Simulation summary

We ran r2SCAN on ScNiPdZn (F-43m) and found that its 400–700 nm absorption cross section per volume of a sphere in water in the small-particle limit is 24 μm²/μm³ and its 700–1350 nm absorption cross section per volume of a sphere in water in the small-particle limit is 6.3 μm²/μm³.